Simulation summary

Q: What does N12 give for the point defect Pb_Ag (10-fold site) in LaAg₉Zn₃ [P1̄] (substituted fraction x = 1/18)?
A: The density of states within about 0.4 eV of the Fermi level is 0.413 states/eV per atom.

Q: What does LDA give for a (001)-oriented surface of Cd₂CuP₂O₈ [P1̄] (d_slab = 19.5 Å)?
A: The largest spin moment on one atom is 0.588 μB.

Task: estimate the HSE06 result for a neutral Rh interstitial in CdRhF6 [R-3] (32-atom cell, from the pure elements) (remark: doubtful: it includes the strain energy of another functional's geometry).
Answer: formation energy -1.80 eV

Q: What does HSE06 give for a neutral Cu vacancy (site 3 of 6) in Ag2Cu3In [P3m1] (48-atom cell, from the pure elements) (remark: doubtful: it includes the strain energy of another functional's geometry)?
A: The formation energy is 0.78 eV.

Task: estimate the r²SCAN+rVV10 result for the point defect V_Sc (q = 0) in Sc₃RuCoGa₄ [P3] (27-atom supercell, elemental reference states).
Answer: formation energy 3.44 eV

Q: What does vdW-DF3-opt2 give for a (112̄0)-oriented surface of Ti₄SnPN₂ [P6̄m2] (d_slab = 7.8 Å) (remark: doubtful: it includes the strain energy of another functional's geometry)?
A: The surface energy is 2.00 J/m².

Task: estimate the r2SCAN result for Y3Cu3Al2In [Amm2].
Answer: mean distance from Al to its 12 nearest neighbours 3.005 Å

Task: estimate the AM05 result for BaPdSi3 [I4mm].
Answer: density of states within about 0.2 eV of the Fermi level 0.376 states/eV per atom

Task: estimate the rVV10 result for a two-dimensional crystal of NbTe₂ (niobium(IV) telluride) [P6̄m2] (1 ML).
Answer: calculated band gap 0.00 eV
When bulk NbTe2 (C2/m) is measured, the band gap is 0 eV (a metal, no gap).

Q: What does SCAN+rVV10 give for a (110)-oriented surface of ZrRuRhGa [F4̄3m] (d_slab = 8.8 Å)?
A: The work function is 4.27 eV.

Q: What does SevenNet-0 (machine-learned potential) give for the point defect V_Ba (q = 0) (14-fold site) in Ba₉Ge₄O [C2/m] (28-atom supercell, elemental reference states)?
A: The formation energy is 0.67 eV.

Q: What does EAM (force field) give for FePtPd₆Ni₈ [Cmmm]?
A: The transverse speed of sound in a polycrystal is 2.145 km/s and the elastic Debye temperature is 307.5 K.

Task: estimate the r²SCAN+D3(BJ) result for a sheet of TaSn3S6Se2 [Pm] (1 layer).
Answer: mean distance to the nearest neighbour 2.539 Å, height between the outermost atoms 3.175 Å, lattice constant a 3.620 Å and lattice constant b 12.98 Å

Task: estimate the r²SCAN+SOC result for a (110)-oriented surface of MgLa₃Pt₂AuIn₂ [Amm2] (d_slab = 8.0 Å).
Answer: density of states within about 0.2 eV of the Fermi level 0.713 states/eV per atom

Task: estimate the PBEsol result for a (101̄1)-oriented surface of Zr₆Mn₇ [R3̄m] (d_slab = 8.4 Å) (remark: doubtful: the cells may be in different spin or electronic states, so their differences needn't come from the stated change).
Answer: surface energy 2.43 J/m²

Q: What does r2SCAN give for the point defect Mg_As in AsOF [P2₁/c] (substituted fraction x = 1/8)?
A: The net spin moment of the cell is 1 μB and the largest spin moment on one atom is 0.191 μB.

Q: What does LDA give for a (010) thin film of CuP₄ (thickness: approx. 7 Å)?
A: The density of states within about 0.2 eV of the Fermi level is 0.324 states/eV per atom.

Task: estimate the PBEsol result for SnPbSi₈Ge₈C₂ [P1].
Answer: formation energy 0.24 eV per atom

Task: estimate the PBEsol+D3(BJ) result for a neutral As vacancy in B3P2As [P3m1] (24-atom cell, from the pure elements) (remark: doubtful: it includes the strain energy of another functional's geometry).
Answer: formation energy 5.25 eV

Q: What does r²SCAN+D3(BJ)-ATM give for NbWMoSe₆ [Cm]?
A: The density of states within about 0.2 eV of the Fermi level is 0.395 states/eV per atom.

Q: What does PET-OMat-S (machine-learned potential) give for a neutral K vacancy (6-fold site) in K3Pt2O4 [Cmcm] (36-atom cell, from the pure elements)?
A: The formation energy is 2.05 eV.

Q: What does mBEEF give for the point defect Al_P (q = 0) (next to 4 Al) in In₂Al₃P₂As₃ [Cm] (30-atom supercell) (remark: doubtful)?
A: The calculated widest gap near the Fermi level is 0.894 eV.

Q: What does DD-PBE0 give for the point defect Hᵢ (q = 0) in Rb₂PdH₆ [Fm3̄m] (36-atom supercell)?
A: The calculated gap between filled and empty levels is 3.252 eV, the net spin moment of the cell is 1 μB and the largest spin moment on one atom is 0.232 μB.

Task: estimate the HSE06 result for KBiS2 [P-3m1].
Answer: lattice constant a 4.088 Å, lattice constant c 7.613 Å, density 4.705 g/cm³, mean distance to the nearest neighbour 2.942 Å and shortest distance between two atoms 2.842 Å